Mg6S4SeTe [P3m1] / SevenNet-0 (machine-learned potential) / volume per atom 25.4 Å³/atom
GaN [P63/mmc] / GW (G0W0 from LDA) / computed band gap 2.51 eV; vs observed: GaN (hexagonal, P63mc): band gap 3.4 eV
ordered Hf0.5Ti0.5O2 [Pmc2_1] / PBE+U / volume per atom 19.1 Å³/atom
Ti3C2Sn MAX phase / DFT-PBEsol / volume per atom 13.0 Å³/atom
Pb3Zr3In2N2 [P-4m2] / DFT-PBEsol / ρ 8.568 g/cm^3 / ⟨dNN⟩ 2.477 Å / cell parameter a 4.242 Å / lattice constant c 12.42 Å / avg. NN distance at the Pb site (2 neighbors) 2.722 Å
ordered MgS0.8Se0.2 [R3m] / DFT-PBE / hole conductivity effective mass (directional harmonic mean) 0.674 mₑ
Al4P2AsSb [Pmm2], on the lattice of Ga4P2AsSb / DFT-PBE / computed smallest direct gap 0.991 eV
Fe4AsP [P4mm], +1.2% biaxial strain in the (001) plane / SevenNet-0 (machine-learned potential) / energy relative to the unstrained structure 1.783 meV atom⁻¹ / half-trace of the in-plane stress tensor (compression negative) 1.908 GPa
MgBi2TiO6 [R-3] / DFT (LDA) / formation energy from the elements -2.37 eV atom⁻¹
ordered Hf0.5Zr0.5O2 [P2_1], +1.6% (100) biaxial strain / PET-OMAD-S (machine-learned potential) / energy relative to the unstrained structure 6.891 meV atom⁻¹ / half-trace of the in-plane stress tensor (compression negative) 5.881 GPa
Ba2PbSnO6 [P4/mmm] / MACE-MPA-0 (machine-learned potential) / volume per atom 15.6 Å³/atom
ordered CsBaCl1.5Br1.5 [Pmm2] / DFT-r2SCAN (remark: doubtful) / hole conductivity effective mass (directional harmonic mean) 2.459 mₑ
ordered ZnS0.25Se0.5Te0.25 [Pm] / Stillinger-Weber (force field) / lowest Γ-point phonon frequency excluding acoustic modes (imaginary reported as negative) 75.65 cm⁻¹
MgZnO2 [R-3m] / DFT (LDA) / energy per atom referenced to the P4/mmm structure 4.41 meV atom⁻¹
Mg2Nb [Fddd] / DFT-PBEsol / cell parameter a 5.350 Å / b 8.766 Å / lattice constant c 21.72 Å / ρ 3.691 g/cm^3 / ⟨dNN⟩ 2.775 Å
hexagonal close-packed Ni, +1.6% [1-100] uniaxial strain / DFT-r2SCAN (remark: doubtful) / average band velocity magnitude at EF 2.485 10⁵ m/s